## 4H-SiC, complex formed by a Si vacancy and a N-for-C substitution (VSi–NC), 4H polytype, charge -1, spin 1, on the hexagonal site of C and the quasi-cubic site of Si, about Cs symmetry, nucleus: Si with 4 C at 1.84 to 1.90 Å, 1.84 Å from the atom with the most spin, mean of 2 alike
HSE results
net spin on the atom (in its Voronoi cell): 0.015 electrons
net s spin on the atom (in its PAW sphere): -0.002 electrons
net p spin on the atom (in its PAW sphere): -0.004 electrons
net d spin on the atom (in its PAW sphere): 0.011 electrons